RPBE//rev-vdW-DF2 gives the dissociation of adsorbed CH₃C(CH₂)NCHCH into adsorbed CH₂C(CH₂)NCHCH and H on Ni/Si-terminated NiSi(010) (b < a < c setting) an activation energy from the adsorbed reactant of 0.97 eV.

r2SCAN on r2SCAN+rVV10 geometries predicts that a W atom (in Cl3H2NW; bonded to N and 3 Cl, and to 2 O of the surface) of the adsorbed product of the step O-WCl4* + NH3 → O-WCl3(NH2)* + HCl (earlier: WCl5 binds at O-H and loses Cl as HCl) on α-cristobalite SiO2(101) with 4.9 single silanols per nm² (coverage 0.61 per nm²) (remark: the product may have lower forms) has an atoms-in-molecules (AIM) charge on W in the ground state of 2.46 e, a final-state Bader charge of W, including the core-hole charge of 2.25 e, a local spin moment ms(W) in the ground state of 0.84 μ_B, a local spin moment of W in the presence of the core hole of 0.71 μ_B and a screening electrons gained by the adsorbate with the core hole (Bader count, which overstates charge transfer) of 0.32.

LAK on r2SCAN geometries predicts that an O atom (bonded to 1 In and 3 Zn; 3.01 Å from the defect) at interstitial H (charge -1; as H on metal; nearest metals Zn at 1.7 Å, In at 1.9 Å, Zn at 2.2 Å, Zn at 3.3 Å and Zn at 3.3 Å) in amorphous 5:1:6 indium-gallium-zinc oxide (remark: such values missed their lab check; a learned potential made the glass; usually not the lowest form at this charge) has a ¹⁷O quadrupole coupling constant (C_Q) of -1.16 MHz.

ωB97M-V/SMD//B3LYP-D4 predicts that OH⁻-mediated Ge–Si bond scission in the SiGe model cluster Ge(SiH₃)₂F-SiH₃ in water (1 M etchant, 3 more waters treated explicitly, associative channel) (remark: this method missed its lab check; the change with temperature is unreliable; ωB97M-V's barriers for Ge and SiGe are far above those from measured etch rates) has an overall free-energy barrier ΔG‡ (80 °C, largest climb from the reactants or any earlier minimum) of 106.6 kJ/mol and a log10(k_Eyring/s⁻¹) per bond at 80 °C with 1 mol/L etchant of -2.9.

r²SCAN predicts that a regular Hf atom (as a self-trapping site) near the interface of HfO2/SiO2 on Si(110) (1.8 Å into the amorphous HfO2 from interface 3, the second interface of SiO2 with HfO2, at a site bonded to 5 O, Fermi level at the VBM of Si) (remark: one site in one model; not checked against measurements) has a formation energy of the 0 charge state from the as-built neutral site of 0.00 eV.

HSE06 predicts that the titanium-oxygen pair (Ti(Si)–O(C)) in 4H-CSi (charge-state-specific ground-state geometry) (remark: not checked against measurements) has a lowest principal value of the elastic dipole tensor for q = +1, EF = E_VBM (positive = expansive) of -4.0 eV, a middle principal elastic dipole moment at charge +1, Fermi level at VBM (sign convention: positive expands the crystal) of 8.4 eV and a maximum eigenvalue of the elastic dipole tensor Pij for q = +1 and EF = E_VBM (positive = expansive) of 12.8 eV.

r²SCAN gives InAlP₂ (space group P-4m2) in which Cd replaces 6.25% of the In atoms (6.8×10²⁰ cm⁻³) (ordered-alloy model, periodic arrangement of neutral dopant atoms, cell size and shape as in the undoped r2SCAN bulk) (remark: the same calculation in HSE06 missed its lab check) a change in m_opt with SOC relative to without SOC (undoped host, RBA, matched hole density) of 3 %.

RPBE//rev-vdW-DF2 gives TaCp(CO)4 adsorbed on N-terminated ε-TaN(10-11) (remark: the same calculation in rev-vdW-DF2 missed its lab check on binding energies) a harmonic free energy of adsorption at 10 Pa and 200 °C of 0.32 eV, a harmonic free energy of adsorption at 10 Pa and 300 °C of 0.65 eV and a harmonic free energy of adsorption at 10 Pa and 400 °C of 0.98 eV.

DD-PBE0 on HSE06 geometries predicts that Se on N's site in β-Si3N4 in P63/m (charge -2, spin 1/2, on the N site with 3 Si at a mean 1.74 Å, about C1 symmetry, nucleus: Si with 3 N at 1.78 to 1.81 Å and 1 Se at 2.33 Å, with the most spin) (remark: this charge is never the stable one; the isotropic part lacks core polarization) has a ²⁹Si a_iso of -444 MHz and a b(²⁹Si) (A∥ = a + 2b) of -33.8 MHz.

r2SCAN-D4 on a saddle from the learned potential OrbMol-v2 gives the gas-phase abstraction Ru(C2H5)Cp(CO)2 + Cl → Ru(CH3CH)Cp(CO)2 + HCl (remark: not checked against measurements; DFT didn't confirm this saddle) a relative electronic energy of the doublet TS (separated reactants = 0) of -84.4 kJ/mol.

LAK on r2SCAN geometries gives an O atom (bonded to 3 In and 1 Ga; 3.29 Å from the defect) at interstitial H (charge +1; as a hydroxyl; nearest metals Zn at 2.5 Å, Ga at 2.5 Å, Zn at 2.5 Å, In at 2.7 Å and In at 2.7 Å) in amorphous 2:1:2 indium-gallium-zinc oxide (remark: such values missed their lab check; a learned potential made the glass; includes a lasting rearrangement of the glass) a ¹⁷O quadrupole coupling constant (C_Q) of 1.94 MHz.

DD-RSH-CAM gives the nickel interstitial in rhombohedral FOY in R3̄m (remark: a lower state may be missing; the carriers may be the host's own; a charge may not be stable; a further charge may be stable; this method missed its lab check) a highest stable charge state of 4 e.

PBEsol on HSE06 geometries gives an O vacancy (charge +2; 2.3 Å into the amorphous SiO2 from the interface at the C face (000-1) of 4H-SiC; nearest its centre are Si at 2.0 Å, O at 2.0 Å and O at 2.3 Å) in a stack of nitrided SiO₂ layer on the basal faces of 4H-SiC (remark: atoms' shifts narrowly missed their lab check; one small model of the interface) a defect-induced initial-state C 1s core-level shift for one atom 3.1 Å from the defect center of 1.10 eV, a defect-induced initial-state Si 2p core-level shift for one atom 3.2 Å from the defect center of 1.20 eV, a defect-induced initial-state O 1s core-level shift for one atom 3.2 Å from the defect center of 1.33 eV, a defect-induced initial-state Si 2p core-level shift for one atom 3.3 Å from the defect center of 0.96 eV, a defect-induced initial-state O 1s core-level shift for one atom 3.3 Å from the defect center of 0.91 eV and a defect-induced initial-state O 1s core-level shift for one atom 3.4 Å from the defect center of 0.66 eV.

harmonic transition-state theory on RPBE//rev-vdW-DF2 gives AlH₃(N(CH₃)₃)(a) → AlH₂(N(CH₃)₃)(a) + H(a) over Mo (110) at a Cl precoverage of 8.0 per nm² (1.12 nm² surface supercell) (remark: the layer rearranges into a higher form than its reference, and a lower one may exist; it may split as it lands; the barrier may be too high, as the path starts above the reactants' lowest state; the saddle has no imaginary mode on a rigid slab; may be too fast, as any rise to the separated fragments isn't counted) a log10 of the rate constant of the forward reaction in s⁻¹ at 200 °C of 8.9, a log10 of the rate constant of the forward reaction in s⁻¹ at 300 °C of 9.6 and a log10 of the rate constant of the forward reaction in s⁻¹ at 400 °C of 10.1.

PBEsol + SOC + Landauer transport predicts that Mg at the Σ9 (221)[1-10] symmetric tilt grain boundary in fcc Ir (substituting for Ir, 2.25 solute atoms per nm²) (remark: the same calculation in r2SCAN missed its lab check on pure metals' clean boundaries; may not be converged) has an additional specific resistance due to the solute of 0.156 fΩ m², a resistance-area product of 0.827 fΩ m², a mean probability of electron backscattering at the interface of 60.8 % and an areal Landauer conductance of 0.7345 ×10¹⁵ S/m².

rev-vdW-DF2 predicts that interstitial F in the subsurface of Al/Co-terminated CoAl(110) (4.4 F/nm² adlayer (3 per cell), weakest-bound atom placed in its most stable position at most 2.15 Å beneath the surface, all others adsorbed) has a maximum host-atom displacement induced by all F atoms in the cell of 0.55 Å and a lattice distortion energy of the host per cell, induced by all F atoms together of 1.80 eV.

RPBE on rescaled PBEsol geometries predicts that cleavage through a sheet of Pt on Co sites in the (0001) plane of Co in P63/mmc (4.78 Pt per nm² or 1 per 4 primitive cells of the plane, neutral cell, cut between atomic planes 1.98 Å apart) (remark: not checked against measurements) has a relaxed work of separation W_sep (both surfaces combined) of 3.40 J/m^2.

B3LYP-D4/C-PCM predicts that the second transition state in the aqueous cleavage of the Ti-N bond of TiF3-NH2 (a cluster model of the oxidised surface of a nitride of Ti) by HO2⁻ (keeping its O-O bond) (3 further explicit waters, etchant at 1 mol/L, a path on which the metal first binds the new group; at this point: Ti-N breaks) has a Ti–N distance to the leaving group of 2.569 Å and an abs(ν_imag) of 66 1/cm.

HSE06 gives the nitrogen interstitial in GaInO₄Zn in P2/m (Ga and Zn ordered in rows, charge 0, spin 1/2, about Cs symmetry, nucleus: In with 5 O at 2.16 to 2.19 Å and 1 N at 2.18 Å, 2.18 Å from the atom with the most spin) a ¹¹⁵In nuclear quadrupole coupling constant of 125 MHz, an electric field gradient asymmetry parameter of 0.50, a Voronoi spin population of the atom of -0.003 electrons, a net s-electron spin within the atom's projector augmented-wave sphere of -0.005 electrons, a site-projected net spin of p character (PAW sphere) of -0.005 electrons and a d-projected spin magnetization within the atom's PAW sphere of 0.002 electrons.

HSE06 on r2SCAN geometries predicts that an O atom (bonded to 2 Ga and 1 Zn; to 2 Ga and 2 Zn without the defect; 2.97 Å from the defect) at an O vacancy holding one H (charge -1; as H on metal; the missing O was bonded to 1 Ga and 3 Zn; nearest metals Ga at 1.7 Å, Zn at 1.9 Å, Zn at 2.1 Å, Zn at 2.3 Å and Ga at 3.5 Å) in Ga-Zn-O in the amorphous phase (Ga:Zn at. ratio 1:2) (remark: such values missed their lab check; a learned potential made the glass; metals trap two of the electrons, and in HSE06 such forms are almost never as stable as charge +1) has a ¹⁷O quadrupole coupling constant (C_Q) of 4.03 MHz.

optB88-vdW on rev-vdW-DF2 geometries gives an ordered monolayer of the carboxylic acid C13H26O2 (R-COOH → RCOO* + H*, R = dodecyl, H* on a surface anion) on clean AlN(101̄0) surface (areal density 2.59 nm⁻², 2-molecule supercell) (remark: this kind of calculation missed its lab check; such changes were mostly too negative) a coating-induced work function change Δφ from the vacuum level shift under flat-band conditions of -1.49 eV.

PBE0-D4//rev-vdW-DF2 gives solid Fe(C17H29)(C13H19) (C17H29 has SMILES CC(C)(C)c1cc(C(C)(C)C)[c-](C(C)(C)C)c1, C13H19 has SMILES C=C(C)[CH-]C1=CCC2CC1C2(C)C) (molecular crystal structure, sp. gr. P212121, primitive cell containing 4 f.u.) (remark: the same calculation in rev-vdW-DF2 missed its lab check on differences between like compounds) a vibrationless sublimation energy Δ_subE at 0 K of 111.2 kJ/mol, a subl. enthalpy (298 K, ΔE_static − 2RT approximation) of 106.3 kJ/mol and a D4 London dispersion contribution to the sublimation energy (no vibrations) of 138.2 kJ/mol.

ωB97M-V/SMD//B3LYP-D4 predicts that the aqueous cleavage of the Si-H bond of Si(SiH3)(OH)2-H (a cluster model of silicon) by F⁻ with NH4⁺ (3 further explicit waters, etchant at 1 mol/L, its parts already together, associative path) (remark: this method missed its lab check) has a G_rel of the reactant complex (RC) at 25 °C, with the infinitely separated reactants set to zero of 14.1 kJ/mol, a ΔG of TS1 for Si-F bond formation at 25 °C with respect to the separate reactants of 31.2 kJ/mol, a Gibbs energy of the addition intermediate at 25 °C measured from the isolated reactants of 22.8 kJ/mol, a free energy of the second transition state (Si–H bond breaking and hydrogen transfer) with respect to the isolated reactants at 25 °C of 64.1 kJ/mol and a Gibbs free energy of the product complex relative to the separated reactants at 25 °C of -64.8 kJ/mol.

harmonic transition-state theory on r2SCAN+rVV10//rev-vdW-DF2 gives the reaction Si3H8* + Br* → SiH3SiH2SiH2* + HBr* on Si-terminated tetragonal MoSi2(112) precovered with 6.5 Br per nm² (1.24 nm² cell) (remark: the same calculation in rev-vdW-DF2 missed its lab check on clean surfaces' barriers; the surface itself rearranges; the layer has a lower arrangement that the search missed; the barrier may be too high, as the path starts above the reactants' lowest state; the layer rearranges into a higher form than its reference, and a lower one may exist) a log10 of the forward rate coefficient in s⁻¹ per surface site at 200 °C, for unit coverages of the reactants of -12.0, a log10 of the forward rate coefficient in s⁻¹ per surface site at 300 °C, for unit coverages of the reactants of -7.9 and a log10 of the forward rate coefficient in s⁻¹ per surface site at 400 °C, for unit coverages of the reactants of -4.9.